Simulation summary

r2SCAN with HSE06 band edges run on antifluorite Mg2Sn, Li_Mg center, Δμ at the growth limit of lowest defect ΔH_f finished: formation energy (E_F = E_g/2) = 0.02 eV